Hf(CN2)2 [#15] | r2SCAN meta-GGA | formation energy from the elements: -0.61 eV per atom
K3WO3F3 [R3] | r2SCAN+rVV10 | formation energy from the elements: -2.79 eV per atom
Nb3Bi [Pm-3n] | r2SCAN meta-GGA | formation energy from the elements: -0.05 eV per atom
TaO2F [#9] | r2SCAN meta-GGA | formation energy from the elements: -3.25 eV per atom
YCuSi2 [#63] | r2SCAN meta-GGA | formation energy from the elements: -0.61 eV per atom
AgSbS2 [#43] | r2SCAN+rVV10 | formation energy from the elements: -0.24 eV per atom; vs measured: AgSbS2 (phase not stated): formation enthalpy = -103 kJ/mol (298 K, EMF)
scheelite-type CaMoO4 | r2SCAN+rVV10 | formation energy from the elements: -2.79 eV per atom; vs measured: formation enthalpy = -1546 kJ/mol (tetragonal, 298 K)
MgSeO3 [#62] | r2SCAN+rVV10 | formation energy from the elements: -1.81 eV per atom; vs measured: MgSeO3 (amorphous): formation enthalpy = -892.22 kJ/mol (298 K)
MgRhH2 [#123] | r2SCAN+rVV10 | formation energy from the elements: -0.41 eV per atom
YB2C2 [Pbam] | r2SCAN meta-GGA | formation energy from the elements: -0.50 eV per atom
HgInAlTe4 [#82] | r2SCAN meta-GGA | formation energy from the elements: -0.44 eV per atom
YGaO3 [R3c] | r2SCAN meta-GGA | formation energy from the elements: -2.95 eV per atom
Li2MnF5 [#12] | r2SCAN+U | formation energy from the elements: -2.97 eV per atom
Cu2PtBr6 [#162] | r2SCAN+rVV10 | formation energy from the elements: -0.32 eV per atom
AcIrH3 [Pm-3m] | r2SCAN meta-GGA | formation energy from the elements: -0.49 eV per atom
Rb2AgRhI6 [#164] | DFT (PBEsol) | formation energy from the elements: -0.70 eV per atom